Calculated properties

## diffusion of the pair of substitutional B and a vacancy on Si sites along the (113) twin boundary in C54 TiSi2, axis convention a < b < c (shortest to longest)
DFT-r2SCAN results
remark: not checked against measurements
defect formation energy at the boundary minus that of the same defect in bulk TiSi₂: -2.93 eV

## diffusion of the pair of substitutional Cl and a vacancy on Si sites along the coincidence interface of C54 TiSi2(001) with Si-terminated 3C-SiC(111), surface meshes matched 3:7, azimuthal rotation 10.7°, epitaxial strains in SiC of 1.6% and 1%, Miller indices for a < b < c
DFT-r2SCAN results
remark: this method missed its lab check; an idealized interface
defect formation energy at the boundary minus that of the same defect in bulk TiSi₂: -3.00 eV